PBEsol gives Al-doped polar orthorhombic HfO2 (Pca2₁) with Al on 6.25% of cation sites and charge-compensating vacancies on 1.56% of O sites ((111)-oriented film at +1% epitaxial strain, biaxial, one Hf30Al2O63 special quasirandom structure, uniform switching in which polar layers become spacers and vice versa) (remark: not checked against measurements) a switching barrier of 59.8 meV per formula unit, an energy of the reversed state relative to the start, with the dopants left in place of 25.4 meV per formula unit and a spontaneous polarization (half the charge switched along c) of 43.2 μC/cm².